DFT results

[DFT (r2SCAN)] interfacial S at coincident Cu(111)/Ti(0001), lowest-energy site, 1 solute per 0.66 nm², 4:3 coincidence of surface cells, 30° rotation, Ti strained -0.6% and -0.6% (remark: an idealized interface, with no sites tried inside the Ti): solute-to-nearest-Cu distance for the S solute = 2.18 Å, solute-to-nearest-Ti distance for the S solute = 2.31 Å, μ_Hirshfeld(S solute) = 0.00 Bohr magnetons, sulfur solute atomic volume from Voronoi analysis = 13.2 Å3
[DFT (r2SCAN)] sulfur at the Σ17 (410)[001] symmetric tilt boundary in face-centered cubic copper, site of lowest segregation energy, one solute atom per 0.79 nm²: solute-to-nearest-Cu distance for the S solute = 2.27 Å, Bader charge of the sulfur solute = -0.78 e, sulfur solute atomic volume from Voronoi analysis = 12.4 Å3